- wurtzite gallium nitride, Ir interstitial ($\mathrm{Ir_{i}}$), net spin 0 μB at charge +3 and 1 μB at charge +2, in a metastable form at charge +2: HISS (remark: one charge is never the lowest (negative U); the carrier changes its orbital on the way; from an extrapolated curve; such barriers missed their lab check, and real ones can be far lower) classical barrier for electron capture at charge state +3 (configuration-coordinate diagram) 0.22 eV
- 4H-SiC (space group P63mc), S on Si's site, on the quasi-cubic site of Si, net spin 1 μB at charge +1 and 0 μB at charge 0: DD-r2SCAN (remark: the same atoms are lower as another defect; from an extrapolated curve; such barriers missed their lab check, and real ones can be far lower) classical barrier for electron capture at charge state +1 (configuration-coordinate diagram) 0.33 eV
- A-type lanthanum oxide, missing La atom ($\mathrm{v_{La}}$), net spin 1 μB at charge -2 and 0 μB at charge -3: HISS (remark: one charge is never the lowest (negative U); the host also self-traps holes; from an extrapolated curve; such barriers missed their lab check, and real ones can be far lower) classical hole trapping barrier from configuration-coordinate potential energy curves, defect charge -3 before capture 0.01 eV, hole capture barrier from Marcus theory (initial charge state -3) 0.00 eV
- monoclinic hafnium oxide, substitutional Zr impurity at the Hf site adjacent to a missing O atom ($\mathrm{Zr_{Hf}}$–$\mathrm{v_{O}}$), on the O site with 4 Hf neighbours at a mean 2.20 Å, net spin 1 μB at charge -1 and 0 μB at charge -2: DD-r2SCAN (remark: the spin is unsure; such barriers missed their lab check, and real ones can be far lower) classical barrier for electron capture at charge state -1 (configuration-coordinate diagram) 0.02 eV, activation barrier for capture of an electron at charge -1, Marcus model 0.02 eV
- alpha-quartz SiO2 (space group P3221), Re on Si's site, net spin 2 μB at charge +1 and 1 μB at charge 0: r2SCAN (remark: from an extrapolated curve; such barriers missed their lab check, and real ones can be far lower) classical barrier for electron capture at charge state +1 (configuration-coordinate diagram) 0.76 eV
- diamond-cubic Ge (space group Fd-3m), Pt on Ge's site, net spin 0 μB at charge 0 and 1 μB at charge -1: HSE06 (remark: the spin is unsure; the carrier changes its orbital on the way; from an extrapolated curve; such barriers missed their lab check, and real ones can be far lower) classical barrier for electron capture at charge state 0 (configuration-coordinate diagram) 0.17 eV
- beta-silicon nitride, substitutional B impurity at the Si site adjacent to the H interstitial ($\mathrm{B_{Si}}$–$\mathrm{H_{i}}$), net spin 0 μB at charge 0 and 1 μB at charge -1, in a metastable form at charge 0: HSE06 (remark: a lower electronic state was found; one charge is never the lowest (negative U); the carrier changes its orbital on the way; one vibration describes it poorly; such barriers missed their lab check, and real ones can be far lower) classical hole trapping barrier from configuration-coordinate potential energy curves, defect charge -1 before capture 0.00 eV
- diamond cubic silicon (space group Fd$\bar{3}$m), Au interstitial ($\mathrm{Au_{i}}$), net spin 1 μB at charge 0 and 0 μB at charge -1, in a metastable form at charge -1: DD-r2SCAN (remark: one charge is never the lowest (negative U); such barriers missed their lab check, and real ones can be far lower) classical barrier for electron capture at charge state 0 (configuration-coordinate diagram) 0.18 eV, activation barrier for capture of an electron at charge 0, Marcus model 0.15 eV
- zinc-blende Si$_{0.5}$Ge$_{0.5}$, substitutional Ta impurity at the Si site ($\mathrm{Ta_{Si}}$), an ordered alloy, net spin 1 μB at charge 0 and 2 μB at charge -1: r2SCAN (remark: from an extrapolated curve; such barriers missed their lab check, and real ones can be far lower) classical hole trapping barrier from configuration-coordinate potential energy curves, defect charge -1 before capture 1.30 eV
- beta-gallium oxide, substitutional Ag impurity at the Ga site ($\mathrm{Ag_{Ga}}$), on the Ga site with 6 O neighbours at a mean 2.00 Å, net spin 2 μB at charge 0 and 1 μB at charge -1: HSE06 (remark: the host also self-traps holes; such barriers missed their lab check, and real ones can be far lower) classical hole trapping barrier from configuration-coordinate potential energy curves, defect charge -1 before capture 0.56 eV, hole capture barrier from Marcus theory (initial charge state -1) 0.41 eV
- monoclinic InGaZnO$_{4}$ (IGZO) (space group P2/m), substitutional Li impurity at the Zn site adjacent to a missing In atom ($\mathrm{Li_{Zn}}$–$\mathrm{v_{In}}$), with its cations ordered, on the In site with 6 O neighbours at a mean 2.19 Å, net spin 2 μB at charge 0 and 1 μB at charge -1: DD-r2SCAN (remark: the same atoms are lower as another defect; from an extrapolated curve; such barriers missed their lab check, and real ones can be far lower) classical barrier for electron capture at charge state 0 (configuration-coordinate diagram) 0.22 eV, classical hole trapping barrier from configuration-coordinate potential energy curves, defect charge -1 before capture 0.08 eV